Calculated properties

Calculations on Ag_Ru in Ru(101̄1) (site depth 2.3 Å) with RPBE on rescaled rev-vdW-DF2 geometries (remark: the same calculation in rev-vdW-DF2 missed its lab check on pure metals) yield a formation energy of substitutional Ag on the Ru site (referenced to the elemental solids) of 2.23 eV and an energy of segregation from the corresponding site 4.4 Å deep to this site (negative if favorable) of 0.40 eV.
With r2SCAN+rVV10 on rescaled rev-vdW-DF2 geometries, we obtain for substitutional As on the Ti site 4.2 Å below the Si-terminated C49-TiSi₂(021) surface (lattice constants in the order a < c < b) (remark: the same calculation in rev-vdW-DF2 missed its lab check on pure metals; the real surface would probably be partly covered by its own adatoms) a substitution energy E_sub with AsH₃ gas minus 3/2 H₂ as the As reservoir and solid Ti as the Ti reservoir of 4.43 eV.